First-principles data

* 4H-SiC (P63mc), O on C's site next to a vacancy of Si, in its lowest form at each charge: DFT (r2SCAN) (remark: not checked against measurements) transition level above valence band (+1/0) 0.63 eV, pressure coefficient of the transition level's height above the valence band (+1/0) -7 meV/GPa, pressure coefficient of the transition level's depth below the conduction band (+1/0) 9 meV/GPa
* Li adatom on a freestanding 2H-MoTe2 monolayer: r²SCAN+rVV10 (remark: the carrier is lower when delocalised; such values missed their lab check) transition level above valence band (0/-1) 1.51 eV, transition level below conduction band (0/-1) -0.34 eV, transition level relative to the vacuum level (0/-1) -3.56 eV
* BN (F-43m), O on N's site, net spin 1 μB at charge 0 and 0 μB at charge -1: hybrid DFT (HSE06) (remark: one charge is never the lowest (negative U)) transition level above valence band (0/-1) 5.40 eV, transition level below conduction band (0/-1) 0.39 eV
* diamond cubic silicon, nitrogen interstitial, total spin moment of 1 μB in the 0 charge state and 0 μB in the -1 charge state, with a metastable structure in the 0 charge state: DD-r²SCAN transition level above valence band (0/-1) 0.35 eV, transition level below conduction band (0/-1) 0.79 eV
* free-standing 2H-WS2 monolayer with C at the S site: dielectric-dependent range-separated hybrid r²SCAN (remark: such values missed their lab check) transition level above valence band (0/-1) 1.67 eV, transition level below conduction band (0/-1) 1.25 eV, transition level relative to the vacuum level (0/-1) -4.76 eV
* S_O in free-standing monolayer SnO: r²SCAN+rVV10 + SOC (remark: the same atoms are lower as another defect; such values missed their lab check) transition level above valence band (+2/+1) -0.76 eV, transition level below conduction band (+2/+1) 4.17 eV, transition level relative to the vacuum level (+2/+1) -6.62 eV
* HfO2 (Pca21), interstitial Al: r²SCAN with HSE06 band edges (remark: a lower state may be missing; the host's gap may be too narrow; the carriers probably lie mostly on the host's atoms) transition level above valence band (+3/+1) 4.58 eV, transition level below conduction band (+3/+1) 1.50 eV, transition level above valence band (+1/-1) 4.96 eV, transition level below conduction band (+1/-1) 1.12 eV
* tetragonal BTO (P4mm, tetragonal), silicon interstitial: HSE06 + a hydrogenic model with r²SCAN's band mass (remark: the perfect host is probably unstable at 0 K; a lower state may be missing; the host's gap is unsure; this method missed its lab check) transition level above valence band (+1/0) 3.37 eV, transition level below conduction band (+1/0) 0.00 eV
* α-quartz SiO2 (P3221), N on O's site, in its lowest form at each charge: hybrid DFT (HSE06) (remark: not checked against measurements) transition level above valence band (+1/0) 1.34 eV, pressure coefficient of the transition level's height above the valence band (+1/0) -5 meV/GPa, pressure coefficient of the transition level's depth below the conduction band (+1/0) 110 meV/GPa
* magnesium oxide (MgO) (Fm-3m, cubic), titanium incorporated on the magnesium sublattice: hybrid DFT (HSE06) (remark: less sure for a partly filled d or f shell; the host's gap may be too narrow; this method missed its lab check) transition level above valence band (+2/+1) 3.06 eV, transition level below conduction band (+2/+1) 3.48 eV, transition level above valence band (+1/0) 4.94 eV, transition level below conduction band (+1/0) 1.60 eV
* zinc blende Si0.5Ge0.5, vacant silicon site, ordered alloy, total magnetic moment 2 μB for q = -2 and 1 μB for q = -3: hybrid DFT (HSE06) (remark: the spin is unsure) transition level above valence band (-2/-3) 1.06 eV, transition level below conduction band (-2/-3) 0.03 eV
* rhombohedral germanium telluride, arsenic incorporated on the germanium sublattice: r²SCAN+rVV10 with HSE06 band edges (remark: spin-orbit coupling matters here, and is left out; this method missed its lab check) transition level above valence band (+1/0) 0.61 eV, transition level below conduction band (+1/0) 0.11 eV
* β-gallium(III) oxide, chromium incorporated on the gallium sublattice, Ga site in a shell of 6 O, mean radius 2.00 Å, charge states +1 and 0 with net moments of 2 μB and 3 μB respectively: DD-r²SCAN transition level above valence band (+1/0) 1.46 eV, transition level below conduction band (+1/0) 4.08 eV
* Ta substitutional at the Hf site of freestanding single-layer 1T-HfSe2: dielectric-dependent range-separated hybrid r²SCAN (remark: depends on the cell's size; a charge is only barely stable; such values missed their lab check) transition level above valence band (-1/-2) 1.99 eV, transition level below conduction band (-1/-2) 0.07 eV, transition level relative to the vacuum level (-1/-2) -4.50 eV
* tetragonal perovskite PTO, sodium incorporated on the titanium sublattice: r²SCAN with HSE06 band edges (remark: the host's gap is unsure; the carriers probably lie mostly on the host's atoms) transition level above valence band (-1/-3) 0.38 eV, transition level below conduction band (-1/-3) 2.68 eV
* an adatom of H on free-standing monolayer MoSi2N4: dielectric-dependent range-separated hybrid r²SCAN (remark: a shallow level, mostly set by the cell's size; depends on the cell's size; one charge is never the lowest in HSE06 (negative U); such values missed their lab check) transition level above valence band (+1/0) 2.16 eV, transition level below conduction band (+1/0) 0.69 eV, transition level relative to the vacuum level (+1/0) -3.87 eV